Computed values

According to r2SCAN, InO3Y [P63cm] has a Debye sound velocity of 3.67 km s⁻¹, a maximum sound velocity over all directions of 6.73 km s⁻¹, a min. single-crystal sound speed (all directions) of 3.03 km s⁻¹, a Z_ac (polycrystalline) of 38.2 MRayl and an amorphous limit of the lattice thermal conductivity at 300 K from the Cahill model of 1.05 W/mK.
According to r2SCAN, CaMg2P2 [P-3m1] has a Debye sound velocity of 4.91 km s⁻¹, a maximum sound velocity over all directions of 7.45 km s⁻¹, a min. single-crystal sound speed (all directions) of 4.31 km s⁻¹, a Z_ac (polycrystalline) of 16.9 MRayl and an amorphous limit of the lattice thermal conductivity at 300 K from the Cahill model of 0.98 W/mK.
At the r2SCAN level, Y2ZrO5 [P21/c] shows a Debye sound velocity of 4.22 km s⁻¹, a maximum sound velocity over all directions of 7.70 km s⁻¹, a min. single-crystal sound speed (all directions) of 3.42 km s⁻¹, a Z_ac (polycrystalline) of 37.9 MRayl and an amorphous limit of the lattice thermal conductivity at 300 K from the Cahill model of 1.18 W/mK.
At the r2SCAN+U level, BaNiO6SrW [F-43m] shows a Debye sound velocity of 3.69 km s⁻¹, a maximum sound velocity over all directions of 6.06 km s⁻¹, a min. single-crystal sound speed (all directions) of 3.08 km s⁻¹, a Z_ac (polycrystalline) of 43.4 MRayl and an amorphous limit of the lattice thermal conductivity at 300 K from the Cahill model of 1.10 W/mK.
According to r2SCAN+rVV10, MgSb2Se4 [C2/m] has a Debye sound velocity of 1.58 km s⁻¹, a maximum sound velocity over all directions of 4.09 km s⁻¹, a min. single-crystal sound speed (all directions) of 0.63 km s⁻¹, a Z_ac (polycrystalline) of 15.0 MRayl and an amorphous limit of the lattice thermal conductivity at 300 K from the Cahill model of 0.36 W/mK.
According to r2SCAN, Lu2O4 [C2/m] has a Debye sound velocity of 3.18 km s⁻¹, a maximum sound velocity over all directions of 6.19 km s⁻¹, a min. single-crystal sound speed (all directions) of 2.27 km s⁻¹, a Z_ac (polycrystalline) of 51.3 MRayl and an amorphous limit of the lattice thermal conductivity at 300 K from the Cahill model of 1.03 W/mK.
At the r2SCAN level, Ca3Ga2Ge4O14 [C2] shows a Debye sound velocity of 3.40 km s⁻¹, a maximum sound velocity over all directions of 7.29 km s⁻¹, a min. single-crystal sound speed (all directions) of 2.51 km s⁻¹, a Z_ac (polycrystalline) of 28.3 MRayl and an amorphous limit of the lattice thermal conductivity at 300 K from the Cahill model of 1.09 W/mK.
At the r2SCAN level, Ga2O4Sn [Ama2] shows a Debye sound velocity of 2.38 km s⁻¹, a maximum sound velocity over all directions of 5.34 km s⁻¹, a min. single-crystal sound speed (all directions) of 1.08 km s⁻¹, a Z_ac (polycrystalline) of 21.8 MRayl and an amorphous limit of the lattice thermal conductivity at 300 K from the Cahill model of 0.73 W/mK.
At the r2SCAN+U level, CuHgMn2O6 [C2/m] shows a Debye sound velocity of 2.37 km s⁻¹, a maximum sound velocity over all directions of 6.82 km s⁻¹, a min. single-crystal sound speed (all directions) of 1.30 km s⁻¹, a Z_ac (polycrystalline) of 22.8 MRayl and an amorphous limit of the lattice thermal conductivity at 300 K from the Cahill model of 0.80 W/mK.
At the r2SCAN level, AsBePSn [Cc] shows a Debye sound velocity of 3.64 km s⁻¹, a maximum sound velocity over all directions of 5.84 km s⁻¹, a min. single-crystal sound speed (all directions) of 2.79 km s⁻¹, a Z_ac (polycrystalline) of 25.5 MRayl and an amorphous limit of the lattice thermal conductivity at 300 K from the Cahill model of 0.80 W/mK.
At the r2SCAN level, Cu2CdSn3S8 [R-3m] shows a Debye sound velocity of 2.47 km s⁻¹, a maximum sound velocity over all directions of 5.62 km s⁻¹, a min. single-crystal sound speed (all directions) of 1.66 km s⁻¹, a Z_ac (polycrystalline) of 20.2 MRayl and an amorphous limit of the lattice thermal conductivity at 300 K from the Cahill model of 0.61 W/mK.
At the r2SCAN level, Hg2S3Zn [Cmc21] shows a Debye sound velocity of 1.96 km s⁻¹, a maximum sound velocity over all directions of 4.05 km s⁻¹, a min. single-crystal sound speed (all directions) of 1.59 km s⁻¹, a Z_ac (polycrystalline) of 24.5 MRayl and an amorphous limit of the lattice thermal conductivity at 300 K from the Cahill model of 0.47 W/mK.
At the r2SCAN level, alumotantite (AlO4Ta) shows a Debye sound velocity of 4.83 km s⁻¹, a maximum sound velocity over all directions of 8.38 km s⁻¹, a min. single-crystal sound speed (all directions) of 3.88 km s⁻¹, a Z_ac (polycrystalline) of 58.3 MRayl and an amorphous limit of the lattice thermal conductivity at 300 K from the Cahill model of 1.48 W/mK.
According to r2SCAN, Ca2Sn3O8 [C2/m] has a Debye sound velocity of 3.47 km s⁻¹, a maximum sound velocity over all directions of 6.77 km s⁻¹, a min. single-crystal sound speed (all directions) of 2.42 km s⁻¹, a Z_ac (polycrystalline) of 31.5 MRayl and an amorphous limit of the lattice thermal conductivity at 300 K from the Cahill model of 1.02 W/mK.
At the r2SCAN level, Be2MgTe3 [Cmc21] shows a Debye sound velocity of 2.72 km s⁻¹, a maximum sound velocity over all directions of 4.64 km s⁻¹, a min. single-crystal sound speed (all directions) of 2.25 km s⁻¹, a Z_ac (polycrystalline) of 19.8 MRayl and an amorphous limit of the lattice thermal conductivity at 300 K from the Cahill model of 0.56 W/mK.
According to r2SCAN, AsGaMg2N4 [Pmn21] has a Debye sound velocity of 4.82 km s⁻¹, a maximum sound velocity over all directions of 8.37 km s⁻¹, a min. single-crystal sound speed (all directions) of 3.62 km s⁻¹, a Z_ac (polycrystalline) of 34.3 MRayl and an amorphous limit of the lattice thermal conductivity at 300 K from the Cahill model of 1.36 W/mK.
According to r2SCAN, double perovskite Ba2O6ScTa has a Debye sound velocity of 4.23 km s⁻¹, a maximum sound velocity over all directions of 6.53 km s⁻¹, a min. single-crystal sound speed (all directions) of 3.80 km s⁻¹, a Z_ac (polycrystalline) of 46.2 MRayl and an amorphous limit of the lattice thermal conductivity at 300 K from the Cahill model of 1.14 W/mK.
At the r2SCAN level, Ca2Nb2O7 [P-1] shows a Debye sound velocity of 2.91 km s⁻¹, a maximum sound velocity over all directions of 7.16 km s⁻¹, a min. single-crystal sound speed (all directions) of 1.78 km s⁻¹, a Z_ac (polycrystalline) of 20.2 MRayl and an amorphous limit of the lattice thermal conductivity at 300 K from the Cahill model of 0.89 W/mK.
According to r2SCAN+U, MnO3Ti-I has a Debye sound velocity of 4.31 km s⁻¹, a maximum sound velocity over all directions of 8.36 km s⁻¹, a min. single-crystal sound speed (all directions) of 3.25 km s⁻¹, a Z_ac (polycrystalline) of 35.1 MRayl and an amorphous limit of the lattice thermal conductivity at 300 K from the Cahill model of 1.34 W/mK.
At the r2SCAN level, CuLaOS [P4/nmm] shows a Debye sound velocity of 2.93 km s⁻¹, a maximum sound velocity over all directions of 5.42 km s⁻¹, a min. single-crystal sound speed (all directions) of 2.46 km s⁻¹, a Z_ac (polycrystalline) of 30.2 MRayl and an amorphous limit of the lattice thermal conductivity at 300 K from the Cahill model of 0.79 W/mK.
According to r2SCAN+rVV10, AsCuGa2Te2 [I-4m2] has a Debye sound velocity of 2.62 km s⁻¹, a maximum sound velocity over all directions of 4.54 km s⁻¹, a min. single-crystal sound speed (all directions) of 1.94 km s⁻¹, a Z_ac (polycrystalline) of 24.9 MRayl and an amorphous limit of the lattice thermal conductivity at 300 K from the Cahill model of 0.55 W/mK.
According to r2SCAN+rVV10, Hg2CdTe2S [Cmc21] has a Debye sound velocity of 1.55 km s⁻¹, a maximum sound velocity over all directions of 3.41 km s⁻¹, a min. single-crystal sound speed (all directions) of 1.24 km s⁻¹, a Z_ac (polycrystalline) of 21.7 MRayl and an amorphous limit of the lattice thermal conductivity at 300 K from the Cahill model of 0.32 W/mK.
According to r2SCAN+D3, chalcopyrite CuAlS2 [I-42d] has a Debye sound velocity of 3.63 km s⁻¹, a maximum sound velocity over all directions of 6.77 km s⁻¹, a min. single-crystal sound speed (all directions) of 2.57 km s⁻¹, a Z_ac (polycrystalline) of 22.5 MRayl and an amorphous limit of the lattice thermal conductivity at 300 K from the Cahill model of 0.91 W/mK.
At the r2SCAN level, karrooite (MgO5Ti2) shows a Debye sound velocity of 5.21 km s⁻¹, a maximum sound velocity over all directions of 9.51 km s⁻¹, a min. single-crystal sound speed (all directions) of 3.91 km s⁻¹, a Z_ac (polycrystalline) of 32.3 MRayl and an amorphous limit of the lattice thermal conductivity at 300 K from the Cahill model of 1.44 W/mK.